First-principles data

When wurtzite ZnO with In on 8.33% of the cation sites and compensating vacancies on 4.17% of the cation sites (stress-free, one quasi-random Zn42In4O48 cell, uniform polarization reversal through the layered hexagonal structure) is calculated with DFT (r2SCAN) (remark: the same calculation in r2SCAN+rVV10 missed its lab check; real films switch at far lower fields), the Ec,int from the path's maximum slope, forward direction is 12.9 MV/cm and the intrinsic switching field from the maximum slope of the energy path, backward is 13.1 MV/cm.